Simulation summary

[r²SCAN+U] tetragonal Ba2TiMoO6 [I4/mmm, No. 139]: net spin moment = 0.00 μB/atom
[r²SCAN] rhombohedral lithium orthothioborate (Li3BS3) [R3c, No. 161]: ΔHf = -1.16 eV/atom
[r²SCAN] orthorhombic TaIr2Ge2 [Pnnm, No. 58]: net spin moment = 0.00 μB/atom
[r²SCAN] monoclinic Mn2Rh4Se3S5 [Cm, No. 8]: calculated density = 5.75 g/cc, energy above the convex hull of competing phases = 16 meV/atom, cohesive energy = 4.33 eV/atom
[HSE06] inverse spinel copper ferrite [Imma, No. 74]: net spin moment = 0.14 μB/atom; vs expt.: CuFe2O4 (spinel, Fd-3m): saturation moment per atom = 0.186 μB (from saturation magnetisation)
[r²SCAN+U] rhombohedral Ra2MnCl6 [R-3, No. 148]: highest magnetic moment on any atom = 4.46 μB, saturation magnetic polarisation Js = 0.00 T, energetic preference for ferromagnetism over the lowest-lying alternative ordering = -1 meV per magnetic atom
[r²SCAN] tetragonal RbUBe4P4 [P4/mmm, No. 123]: theoretical bandgap = 0.32 eV
[r²SCAN] hexagonal Ti4Al3 [P6/mmm, No. 191]: calculated density = 4.00 g/cc, energy above the convex hull of competing phases = 5 meV/atom, cohesive energy = 4.61 eV/atom, DOS at EF = 0.51 per eV per atom
[r²SCAN] rhombohedral NaCo4S5 [R-3m, No. 166]: average volume per atom = 16.1 Å3/atom
[r²SCAN+U+rVV10] tetragonal K2CoCl6 [I4/mmm, No. 139]: average volume per atom = 23.8 Å3/atom
[r²SCAN] tetragonal Fe5GeB2 [I4/mcm, No. 140]: calculated density = 7.55 g/cc, energy above the convex hull of competing phases = 37 meV/atom, cohesive energy = 5.11 eV/atom, DOS at EF = 0.47 per eV per atom
[r²SCAN+rVV10] orthorhombic Cd3AsAt3 [Pmm2, No. 25]: ΔHf = -0.38 eV/atom